{"formula": "MnMg₁₄CaO₁₆", "sg": "P4/mmm", "xc": "r2SCAN+U", "valence-band separation E_v1 − E_v2 within the VBM spin channel [eV]": 0.01}
{"formula": "V₂MgCuBa₂F₁₄", "sg": "C2/c", "xc": "r2SCAN+U", "valence-band separation E_v1 − E_v2 within the VBM spin channel [eV]": 0.00, "energy separation between the spin-up and spin-down valence-band maxima [eV]": 1.64}
{"formula": "MoW₄O₁₂", "sg": "P1", "xc": "r2SCAN+U", "valence-band separation E_v1 − E_v2 within the VBM spin channel [eV]": 0.04}
{"formula": "K2NaNpBr6", "sg": "P21/c", "xc": "r2SCAN+rVV10", "valence-band separation E_v1 − E_v2 within the VBM spin channel [eV]": 0.00, "energy separation between the spin-up and spin-down valence-band maxima [eV]": 2.21}
{"formula": "Cs2CaMnBr6", "sg": "P-3m1", "xc": "r2SCAN+U+rVV10", "valence-band separation E_v1 − E_v2 within the VBM spin channel [eV]": 0.10}
{"formula": "PuMnTlBr₆", "sg": "P-31c", "xc": "r2SCAN+U+rVV10", "valence-band separation E_v1 − E_v2 within the VBM spin channel [eV]": 0.00, "energy separation between the spin-up and spin-down valence-band maxima [eV]": 0.68}
{"formula": "barium manganese arsenide (BaMn₂As₂)", "sg": "I4/mmm", "xc": "DFT (r2SCAN)", "valence-band separation E_v1 − E_v2 within the VBM spin channel [eV]": 0.09}
{"formula": "cobalt dititanate (CoTi₂O₅)", "sg": "C2/c", "xc": "r2SCAN+U", "valence-band separation E_v1 − E_v2 within the VBM spin channel [eV]": 0.19}
{"formula": "VCeF₆", "sg": "C2/m", "xc": "r2SCAN+U", "valence-band separation E_v1 − E_v2 within the VBM spin channel [eV]": 0.93}
{"formula": "CrMnMg₁₄O₁₆", "sg": "Pmmm", "xc": "r2SCAN+U", "valence-band separation E_v1 − E_v2 within the VBM spin channel [eV]": 1.53}
{"formula": "WNi₂MgO₆", "sg": "R3", "xc": "r2SCAN+U", "valence-band separation E_v1 − E_v2 within the VBM spin channel [eV]": 0.05}
{"formula": "Ni₅HfO₁₀B₂", "sg": "Pnma", "xc": "r2SCAN+U", "valence-band separation E_v1 − E_v2 within the VBM spin channel [eV]": 0.02}
{"formula": "AgCoSe₂O₈", "sg": "C2/m", "xc": "r2SCAN+U", "valence-band separation E_v1 − E_v2 within the VBM spin channel [eV]": 0.03}
{"formula": "K2Hg2IrO6", "sg": "C2/m", "xc": "DFT (r2SCAN)", "valence-band separation E_v1 − E_v2 within the VBM spin channel [eV]": 0.00}
{"formula": "C₁₂H₂₄CoN₁₈O₁₀", "sg": "P-1", "xc": "r2SCAN+rVV10", "valence-band separation E_v1 − E_v2 within the VBM spin channel [eV]": 0.02, "energy separation between the spin-up and spin-down valence-band maxima [eV]": 0.67}
{"formula": "LaTiP₂O₈", "sg": "C2", "xc": "r2SCAN+U", "valence-band separation E_v1 − E_v2 within the VBM spin channel [eV]": 2.26}
{"formula": "Co₄AcO₈", "sg": "C2/m", "xc": "r2SCAN+U", "valence-band separation E_v1 − E_v2 within the VBM spin channel [eV]": 0.05}
{"formula": "NaTl3Cu4Te2O12", "sg": "C2/m", "xc": "DFT (r2SCAN)", "valence-band separation E_v1 − E_v2 within the VBM spin channel [eV]": 0.00}
{"formula": "K5CoO2Se", "sg": "P4/mmm", "xc": "r2SCAN+rVV10", "valence-band separation E_v1 − E_v2 within the VBM spin channel [eV]": 0.01}
{"formula": "CoCaSrF₇", "sg": "Pnma", "xc": "r2SCAN+U", "valence-band separation E_v1 − E_v2 within the VBM spin channel [eV]": 0.00}
{"formula": "Ca2LaRuO6", "sg": "Pc", "xc": "DFT (r2SCAN)", "valence-band separation E_v1 − E_v2 within the VBM spin channel [eV]": 0.00}
{"formula": "InGdBa₂Se₅", "sg": "Cmc2₁", "xc": "r2SCAN+rVV10", "valence-band separation E_v1 − E_v2 within the VBM spin channel [eV]": 0.00}
{"formula": "TcNpBaO₆", "sg": "P312", "xc": "DFT (r2SCAN)", "valence-band separation E_v1 − E_v2 within the VBM spin channel [eV]": 0.00}
{"formula": "Np₃PbCs₂S₈", "sg": "R3m", "xc": "r2SCAN+rVV10", "valence-band separation E_v1 − E_v2 within the VBM spin channel [eV]": 0.00}